Simulation summary

With r²SCAN, we obtain for PtAuSn2 (P-3m1, #164) a DOS at EF of 0.45 per eV per atom.
With r2SCAN+rVV10, we obtain for KLaTeS (R3m, #160) an in-plane (ab) electron effective mass of 0.65 m_e and an electron effective mass along c of 0.73 m_e.
Calculations on Tl5MnCl8 (Cmmm) with r2SCAN+U+rVV10 yield a mean Bader basin volume V_Bader of Tl of 32.5 Å³, a mean Bader basin volume V_Bader of Mn of 9.7 Å³ and a mean Bader basin volume V_Bader of Cl of 31.2 Å³.
With r²SCAN, we obtain for Ni4Pt5 (P1, #1) (remark: metallic, and in good metals electrons carry most of the heat) a Pugh's ductility index (B/G) of 2.71, a longitudinal elastic wave velocity (vl) of 4.49 km s⁻¹, a S-wave velocity VS of 2.23 km s⁻¹, an average speed of sound of 2.50 km s⁻¹, a Debye temperature of 313 K and a minimum lattice contribution to the thermal conductivity of 0.88 W/mK.
With r²SCAN, we obtain for Mg5AgGa6 (Immm) a silver electric field gradient (Vzz) of -1.85 ×10²¹ V/m² and an Ag-site field-gradient asymmetry parameter of 0.54.
With r2SCAN with spin–orbit coupling, we obtain for Ag7NbS6 (P1, #1) a spin-splitting energy ΔE (VB) of 12 meV, a valence-band linear Rashba/Dresselhaus spin-splitting coefficient of 0.14 eV Å and a spin-splitting energy ΔE (CB) of 0.00 meV.
Calculations on Ag2PdO2 (Immm) with r2SCAN shifted to the HSE06 gap yield a static index of refraction (electronic only) of 2.86, a high-frequency dielectric constant of 8.19, a n at 589 nm of 3.26, a birefringence in the long-wavelength limit of 0.176, a birefringence (λ = 589 nm) of 0.293 and a direct optical absorption onset E_onset at 1 μm⁻¹ of 2.42 eV.
Calculations on Cs4Nb3Si4O17 (C2/m, #12) with r²SCAN yield a nearest-neighbour Si–O distance of 1.62 Å, a nearest-neighbour Nb–O distance of 1.93 Å and a nearest-neighbour Cs–O distance of 2.82 Å.
Calculations on C8H17N3O4S2 (P21) with r2SCAN+rVV10 yield a carbon 2p occupation number per atom of 3.1, a carbon 2p band centre (filled states only, valence band top at zero) of -4.47 eV, a hydrogen 1s occupation number per atom of 0.7, a hydrogen 1s band centre (filled states only, valence band top at zero) of -4.94 eV, an oxygen 2p occupation number per atom of 4.9 and an oxygen 2p band centre (filled states only, valence band top at zero) of -2.38 eV.
Calculations on Mn2MoSe4 (P1, #1) with r²SCAN yield a stiffness matrix element C24 of -1.7 GPa, a stiffness matrix element C25 of 1.6 GPa, a stiffness matrix element C26 of -2.4 GPa, a stiffness matrix element C34 of -1.0 GPa, a stiffness matrix element C35 of -4.4 GPa and a stiffness matrix element C36 of 1.3 GPa.
Calculations on HfIr3B4 (P63/m) with r²SCAN yield a ħω_p (intraband, unscreened) of 3.01 eV, a lowest principal unscreened plasma frequency of 2.37 eV, a solar absorptance of an opaque sample of 52 %, a daylight transmittance of a 10 nm film of 22 %, a hyperbolic spectral bandwidth Δ(ħω) of 0.00 eV and an average imaginary part of the interband relative permittivity (800–2500 nm) of 20.
Calculations on TaOBr2Cl (C2/m) with HSE06 yield a calculated band gap Eg of 3.46 eV.
Calculations on Cs2TlV3F12 (P-1, #2) with r2SCAN+U shifted to the HSE06 gap yield a n at 589 nm along the indicatrix axis 9° from the crystallographic c axis of 1.58, an index of refraction at 22° to the a-axis for a wavelength of 589 nm of 1.59 and an index of refraction at 589 nm for light polarized almost perpendicular to the ac-plane of 1.62.
With r²SCAN, we obtain for Zr4AgIn3 (I4/mmm, #139) an imaginary part of the dielectric constant due to interband transitions at 3 eV of 14 and an imaginary part of the dielectric constant due to interband transitions at 5 eV of 11.
Calculations on NiCu5Zn6 (Immm, #71) with r²SCAN yield a ΔEf of -0.13 eV per atom.
Calculations on TiWB (Cmcm, #63) with r²SCAN yield a boron electric field gradient (Vzz) of 0.09 ×10²¹ V/m², a B-site field-gradient asymmetry parameter of 0.36, an unsigned quadrupole coupling constant (QCC) of B of 0.091 MHz and a frequency of the uppermost B NQR line of 0.046 MHz.
With r²SCAN, we obtain for Pd2SnBi (Pmmn, #59) a bulk elastic modulus of 107 GPa.
With r²SCAN, we obtain for Sc3As (Pnma, #62) a nearest-neighbour Sc–As distance of 2.73 Å.
Calculations on Ba4Ir2CuZn (P-6m2) with r2SCAN+rVV10 yield an imaginary part of the dielectric constant due to interband transitions at 3 eV of 7.6 and an imaginary part of the dielectric constant due to interband transitions at 5 eV of 2.6.
Calculations on LaCu6Al6 (Immm, #71) with r²SCAN yield a lanthanum 5d occupation number per atom of 2.9, a DOS-weighted average of E − EF over occupied La 5d states of -2.51 eV, a lanthanum 4f occupation number per atom of 0.2, a DOS-weighted average of E − EF over occupied La 4f states of -2.21 eV, a copper 3d occupation number per atom of 9.7 and a DOS-weighted average of E − EF over occupied Cu 3d states of -3.56 eV.
With r2SCAN+rVV10, we obtain for RbLiYCl5 (C2/c, #15) a rubidium 4p occupation number per atom of 6.0, a rubidium 4p band centre (filled states only, valence band top at zero) of -8.07 eV, an yttrium 4d occupation number per atom of 1.6, a chlorine 3p occupation number per atom of 5.6 and a chlorine 3p band centre (filled states only, valence band top at zero) of -0.99 eV.
With r²SCAN, we obtain for CuMnPa2O8 (P1, #1) a hole eff. mass (26° from bc-plane normal) of 2.7 m_e, a hole effective mass at 23° from the normal to the ac plane of 4.0 m_e and a hole mass along an axis tilted 7° from [11−1] of 19 m_e.
With r²SCAN, we obtain for ZrNi15In4 (P4/mmm) an average volume per atom of 12.7 Å3/atom.
With r²SCAN, we obtain for Y6CS5 (C2/m, #12) a stiffness matrix element C11 of 178 GPa, a stiffness matrix element C12 of 50.8 GPa, a stiffness matrix element C13 of 66.4 GPa, a stiffness matrix element C22 of 177 GPa, a stiffness matrix element C23 of 66.3 GPa and a stiffness matrix element C33 of 159 GPa.